{"formula": "trigonal CaSr2O3", "sg": "#164", "xc": "r²SCAN+rVV10", "density ρ [g/cm^3]": 4.60, "E_coh per atom [eV atom⁻¹]": 5.54}
{"formula": "tetragonal Cu3Li", "sg": "#139", "xc": "r²SCAN", "net magnetization [μB/atom]": 0.00}
{"formula": "ScRu2", "sg": "P63/mmc", "case": "(20-21) surface", "xc": "r²SCAN+rVV10", "surface energy [J/m^2]": 2.73}
{"formula": "triclinic Ga2Sr3O6", "sg": "#1", "xc": "HSE", "calculated Eg^dir [eV]": 4.51, "calculated band gap including spin-orbit coupling [eV]": 4.50}
{"formula": "half-Heusler NiMgSb", "sg": "#216", "case": "(110)-oriented surface, NM calculation", "xc": "r²SCAN+rVV10", "surface energy [J/m^2]": 1.27}
{"formula": "Co3S4", "sg": "Fd-3m", "xc": "BEEF-vdW", "maximum atomic magnetic moment μ_max [μ_B]": 1.49, "Js [T]": 0.00, "E(lowest non-FM order) − E(FM) [meV per magnetic atom]": -87}
{"formula": "GdSi2", "sg": "P6/mmm", "case": "(10-11) surface", "xc": "r²SCAN", "H2 adsorption energy ΔE_ads in the molecular state from r2SCAN [eV]": -0.15}
{"formula": "orthorhombic InRh2Sc6", "sg": "#71", "xc": "r²SCAN", "density ρ [g/cm^3]": 5.11, "ΔE vs. competing phases [meV per atom]": 29, "E_coh per atom [eV atom⁻¹]": 4.79, "Fermi-level density of states [per eV per atom]": 1.01}
{"formula": "Ba2SrTeO6", "sg": "Fm-3m", "xc": "r²SCAN", "net magnetization [μB/atom]": 0.00}
{"formula": "hexagonal Pd6NaSi4", "sg": "#187", "xc": "r²SCAN", "net magnetization [μB/atom]": 0.00}
{"formula": "orthorhombic BiSc2S", "sg": "#62", "xc": "r²SCAN", "cell volume per atom [Å³/atom]": 22.9}
{"formula": "rhombohedral ScYO2", "sg": "#166", "case": "face: (0 0 1)", "xc": "r²SCAN", "γ_(001) for the most stable termination [J/m^2]": 1.14, "work function of the most stable (001) termination [eV]": 2.83}